DFT results

crystal	space group	functional	ρ_calc [g/cm³]	ΔE vs. competing phases [meV atom⁻¹]	density of states at the Fermi energy [per eV per atom]
rhombohedral CdSbAs	No. 160	rev-vdW-DF2	6.73	143	0.44